First-principles data

[AM05] W6Mo (Fmmm), (001) surface, 15.6 Å film: calculated band gap = 0.00 eV
[HLE17] F6MoZn (C2/m, monoclinic): magnetic moment = 0.25 μB/atom
[DFT (PBEsol)] Hf2Ni3 (Cmce, orthorhombic): volume = 14.6 Å³/atom
[HISS] F8NiPd2 (1 0 0) surface (C2/m, monoclinic), slab thickness = 4.5 Å (remark: not the ground state; doubtful: this k-mesh is coarse for a metal): work function = 8.44 eV
[HSE06+D3(BJ)] IrPS3Se (P-1, triclinic), As_{Se} center, 1 out of 6 (remark: doubtful: it includes the strain energy of another functional's geometry): substitution energy = 1.36 eV
[TASK] AlCu2Pt (C2/m, monoclinic): density of states within about 0.4 eV of the Fermi level = 0.275 states/eV per atom
[HSE06 hybrid DFT] Al6CoGa2 (10-10) surface (P-62m, hexagonal), slab thickness = 17.8 Å: work function = 4.28 eV
[BEEF-vdW] 4Ha-niobium diselenide, Bi_{Se} center (site 4 of 4), 1 out of 24: substitution energy = 1.78 eV
[SevenNet-l3i5 (machine-learned potential)] Al2Sc3Zn (P4/mmm, tetragonal) (remark: doubtful: it relaxed to a cell whose proportions differ from the given one's by over 8%): formation energy = -0.47 eV/atom
[HSE12] CuIn2PSe2 (1 0 0) surface (I-4m2, tetragonal), slab thickness = 6.2 Å: calculated band gap = 0.28 eV
[DFT (PBEsol)] Au2In3, (0001) film, about 13 Å thick: density of states within about 0.2 eV of the Fermi level = 0.386 states/eV per atom
[r2SCAN meta-GGA] silver hydrogen phosphate (P3_112, trigonal), Pt_{Ag} center (5-fold site), 1 out of 6: net spin moment of the cell = 1 μB, largest spin moment on one atom = 0.276 μB
[DFT (PBEsol)] Si4Sn (Cm, monoclinic), B_{Si} center (site 2 of 5), 1 out of 24 (remark: doubtful): substitution energy = 0.56 eV
[optPBE-vdW] Ag2Pd3Sn (P2/m, monoclinic): density of states within about 0.4 eV of the Fermi level = 0.333 states/eV per atom
[r2SCAN meta-GGA] CaAu2Al (Pnma), (100) surface, 7.5 Å film: density of states within about 0.2 eV of the Fermi level = 0.474 states/eV per atom
[r²SCAN+SOC] TiNb2Ru3 (P4/mmm), (110) surface, 8.6 Å film (remark: doubtful: it includes the strain energy of another functional's geometry): surface energy = 2.38 J/m2
[r2SCAN meta-GGA] Au7Pd5, slab model of the (100) surface, approximately 13 Å in thickness, {10-12}-oriented with respect to the parent hexagonal axes: calculated band gap = 0.00 eV
[r2SCAN meta-GGA] PtRuW2 (1 0 0) surface (I4/mmm, tetragonal), slab thickness = 5.8 Å: mean distance to the nearest neighbour = 2.692 Å, distance between the film's outermost nuclei = 3.750 Å, shortest distance between two atoms = 2.681 Å
[PET-OMAD-S (machine-learned potential)] Li4Sc3InTe8 (C2/m): shear modulus (Hill average) = 24.15 GPa, Young's modulus (Hill average) = 61.00 GPa, highest zone-centre vibration of the computed cell = 316.9 cm⁻¹, energy of mixing from LiScTe2 and LiInTe2 in the Pnnm structure = 7.591 meV/atom, Poisson's ratio (Hill average) = 0.263, longitudinal speed of sound in a polycrystal = 3.741 km/s
[r2SCAN meta-GGA] Ge5Si11 (Cm, monoclinic): lattice constant a = 25.50 Å, lattice constant b = 3.896 Å, lattice constant c = 6.748 Å
[r²SCAN+rVV10] O4PtSn (C2/m, monoclinic), atomically thin sheet, 3 ML: electron affinity = 5.16 eV
[r²SCAN+SOC] Al4CuRu3 (Pmmm, orthorhombic): density of states within about 0.4 eV of the Fermi level = 0.279 states/eV per atom
[HISS+SOC] C3HfTaV (1 0 0) surface (I4mm, tetragonal), slab thickness = 7.8 Å: density of states within about 0.2 eV of the Fermi level = 0.223 states/eV per atom
[r2SCAN meta-GGA] Co5Fe7NiPd (P4mm, tetragonal): bulk modulus = 191 GPa